[DFT (r2SCAN)] Hf5Ga3 on ZnO(000-1): γ_int = -4.03 J m-2
[DFT (r2SCAN)] interface between GdSi2 and β-Ga2O3(001): γ_int = -2.90 J m-2
[DFT (r2SCAN)] interface between ZrSi2 and GaN(000-1): γ_int = 0.06 J m-2
[DFT (r2SCAN)] TaPd3 on GaSb(110): γ_int = 0.05 J m-2